Computed values

Q: What does rev-vdW-DF2 give for parallel bilayer SnSe2 with AbC BcA stacking (stacking order: bottom → top, anions: uppercase) (remark: not checked against measurements)?
A: The interlayer shear mode (SM) frequency for rigid layers is 11.8 cm^-1 and the rigid-layer LBM frequency is 25.2 cm^-1.

Task: estimate the rev-vdW-DF2 result for a bilayer of α-In2Se3 (fourfold side up) on α-In2Se3 (fourfold side down) in AbBcA BcAaB stacking (sites lettered from the bottom, anions in capitals) (remark: not checked against measurements).
Answer: interlayer shear mode (SM) frequency for rigid layers 15.1 cm^-1 and rigid-layer LBM frequency 21.3 cm^-1

Task: estimate the rev-vdW-DF2 result for an antiparallel bilayer of MoSi2N4 in AbBcBbA BaAcAaB stacking (stacking order: bottom → top, anions: uppercase) (remark: not checked against measurements).
Answer: interlayer shear mode (SM) frequency for rigid layers 24.0 cm^-1 and rigid-layer LBM frequency 34.2 cm^-1

Q: What does rev-vdW-DF2 give for an antiparallel bilayer of InSe in AbbA BaaB stacking (stacking order: bottom → top, anions: uppercase) (remark: not checked against measurements)?
A: The interlayer shear mode (SM) frequency for rigid layers is 11.6 cm^-1 and the rigid-layer LBM frequency is 23.8 cm^-1.

Q: What does rev-vdW-DF2 give for an antiparallel bilayer of H-MoTe2 in AbA CbC stacking (stacking order: bottom → top, anions: uppercase) (remark: not checked against measurements)?
A: The interlayer shear mode (SM) frequency for rigid layers is 9.9 cm^-1 and the rigid-layer LBM frequency is 21.9 cm^-1.

Q: What does rev-vdW-DF2 give for an antiparallel bilayer of GaSe in AbbA CbbC stacking (stacking order: bottom → top, anions: uppercase) (remark: not checked against measurements)?
A: The interlayer shear mode (SM) frequency for rigid layers is 13.8 cm^-1 and the rigid-layer LBM frequency is 23.7 cm^-1.

Q: What does rev-vdW-DF2 give for 2L PtS2 (parallel, AbC AbC) (stacking order: bottom → top, anions: uppercase) (remark: not checked against measurements)?
A: The interlayer shear mode (SM) frequency for rigid layers is 30.2 cm^-1 and the rigid-layer LBM frequency is 27.4 cm^-1.

Task: estimate the optB86b-vdW result for a bilayer of WSSe (S-W-Se from the bottom) on WSSe (Se-W-S from the bottom) in AbA BaB stacking (sites lettered from the bottom, anions in capitals) (remark: not checked against measurements).
Answer: interlayer shear mode (SM) frequency for rigid layers 15.5 cm^-1 and rigid-layer LBM frequency 28.5 cm^-1

Task: estimate the rev-vdW-DF2 result for a bilayer of α-In2Se3-type Ga2Se3 (fourfold side up) on α-In2Se3-type Ga2Se3 (fourfold side down) in AbBcA CaBbC stacking (stacking order: bottom → top, anions: uppercase) (remark: not checked against measurements).
Answer: interlayer shear mode (SM) frequency for rigid layers 11.3 cm^-1 and rigid-layer LBM frequency 23.0 cm^-1